Q: What does ωB97M-V/C-PCM//B3LYP-D4 with no outer waters give for the aqueous equilibrium [Ir(H2O)6]³⁺ + NO3⁻ ⇌ [Ir(NO3)(H2O)5]²⁺ + H2O (ligand, in any protonation state: nitrate) (remark: the same calculation in ωB97M-V/SMD missed its lab check)?
A: The log stability constant (log₁₀ K) at 25 °C is 10.5.

Q: What does r2SCAN+rVV10//rev-vdW-DF2 give for the loss of one H atom from adsorbed CH₂CHCHC to the Al/Sc-terminated Al₃Sc(111) surface, leaving CHCHCHC* and H* (remark: the same calculation in rev-vdW-DF2 missed its lab check)?
A: The reaction barrier measured from the adsorbed reactant is 0.88 eV.

Q: What does detailed balance with unit sticking on r2SCAN+rVV10//rev-vdW-DF2 give for SiCl₂ adsorbed on the Co/Si-terminated CoSi(100) surface (remark: the same calculation in rev-vdW-DF2 missed its lab check on binding energies; the slab's lower magnetic state isn't used)?
A: The log10 k_des(200 °C) in s⁻¹ is -12.8, the log10 k_des(300 °C) in s⁻¹ is -7.6 and the log10 k_des(400 °C) in s⁻¹ is -4.0.

Q: What does r2SCAN molecular dynamics give for the recoil ejection of F from the surface of initially bare Si(100), with buckled dimers (p(2×2)), then modified (added HF: 6.8 per nm²) (kick along the outward normal to the F atom, which has 1 F-Si bond to the surface and is outermost, 1.18 nm² cell at 0 K, one trajectory after a recoil of 8.629 eV)?
A: The magnetization integrated over the atomic spheres of the F at 5.96 fs is 0.00 μ_B, the magnetization integrated over the atomic spheres of the F at 12.88 fs is 0.00 μ_B, the magnetization integrated over the atomic spheres of the F at 21.25 fs is 0.00 μ_B, the magnetization integrated over the atomic spheres of the F at 30.25 fs is 0.39 μ_B, the magnetization integrated over the atomic spheres of the F at 42.25 fs is 0.50 μ_B and the magnetization integrated over the atomic spheres of the F at 57.25 fs is 0.56 μ_B.

Q: What does HSE06 on r2SCAN geometries give for an In atom (with a share of the trapped electrons; neighbours O at 2.13, 2.16, 2.18 and 2.23 Å; nearest metal Zn at 3.03 Å; 1.96 Å from the defect) at an O vacancy (charge 0; the missing O was bonded to 3 In and 1 Zn; nearest metals Zn at 1.9 Å, In at 2.0 Å, In at 2.1 Å, In at 2.3 Å and In at 3.7 Å) in a-InGaZnO (In:Ga:Zn = 4:1:1) (remark: such values missed their lab check, which had only other elements; a learned potential made the glass; it may ionize in a larger cell)?
A: The QCC C_Q for In-115 is 226 MHz and the EFG asymmetry parameter η is 0.69.

Task: estimate the r²SCAN result for a Zn atom (bonded to 4 O; 1.83 Å from the defect) at an O vacancy (charge 0; the missing O was bonded to 1 Ga and 3 Zn; nearest metals Ga at 1.6 Å, Zn at 1.8 Å, Zn at 2.5 Å, Zn at 2.7 Å and Ga at 3.6 Å) in Ga-Zn-O in the amorphous phase (Ga:Zn at. ratio 1:1) (remark: such values missed their lab check; a learned potential made the glass).
Answer: ⁶⁷Zn quadrupolar coupling constant C_Q 20.5 MHz and EFG asymmetry parameter η 0.78

Q: What does ωB97X-D3(BJ) give for gaseous CoH2⁺ (triplet, rearranged, cation of: cobalt dihydride)?
A: The Hirshfeld partial charge on cobalt is 0.80 e, the Hirshfeld partial charge on each hydrogen atom is 0.10 e, the Hirshfeld atomic spin population of cobalt is 1.99 and the Hirshfeld spin population on each H atom is 0.01.

Q: What does B2GP-PLYP-D3(BJ)//ωB97X-D3(BJ) give for gaseous MnI(CO)5⁺ (doublet, cation of: pentacarbonyliodomanganese)?
A: The electronic energy of the sextet relative to the doublet is 0.56 eV.

Q: What does B3LYP-D4/C-PCM with 12 explicit outer waters give for [Ni(C₂H₃O₂)(OH)(H₂O)₄](aq) (octahedral, triplet, ligand bound by 1 carboxyl O; ligand, in any protonation state: acetate)?
A: The Ni–O(ligand carboxyl) bond distance (mean) is 2.131 angstrom, the average Ni–O(hydroxide) bond length is 2.038 angstrom, the mean Ni–O(H2O) bond length is 2.114 angstrom, the number of H-bonds donated to outer-shell waters is 6 and the hydrogen-bond number NHB (donor: outer waters, acceptor: solute) is 5.

Q: What does PBEsol ΔSCF on r2SCAN geometries give for a vacancy of Sc next to interstitial H in cubic Sc2O3 [Ia-3] (charge -2, on the Sc site with 6 O at 2.08 to 2.16 Å, atom: O with 3 Sc at 1.97 to 2.06 Å, 2.4 Å from the defect) (remark: such values missed their lab check)?
A: The O 1s XPS chemical shift relative to the defect-free host is -1.13 eV.

Task: estimate the HSE result for an In monovacancy in CuAu-I ordered In₀.₅Ga₀.₅As (ordered phase of the alloy, minimum-energy defect configuration at each q) (remark: not checked against measurements).
Answer: (-1/-2) charge transition level above the VBM at -1.5% hydrostatic volume change 0.463 eV, (-1/-2) charge transition level above the VBM at +1.5% hydrostatic volume change 0.460 eV, thermodynamic transition level ε(-1/-2) relative to the valence band maximum under -2% biaxial strain in the (001) plane 0.490 eV, defect level E(-1/-2) − Ev in the most stable orientation, uniaxially stressed to -1% strain along [100] in the tetragonal setting 0.384 eV and defect level E(-1/-2) − Ev in the most stable orientation, uniaxially stressed to +1% strain along [100] in the tetragonal setting 0.383 eV

Task: estimate the r2SCAN+rVV10 result for scandium-doped GaN, rocksalt phase, doping level 33.3% of cation sites (zero external stress, random alloy modelled by one Ga₃₂Sc₁₆N₄₈ SQS) (remark: this method missed its lab check).
Answer: energy above the wurtzite phase 364.4 meV per formula unit